Formula & System & Method & Density of states within about 0.2 eV of the Fermi level [states/eV per atom] & Mean Fermi velocity [10⁵ m/s] \\
\hline
B2 RuGa & -1.5% isotropic strain within the (001) plane & HSEsol & 0.516 & 8.404 \\
bcc niobium & +3.6% shear deformation between [110] and [001] & SCAN & 1.486 & 5.723 \\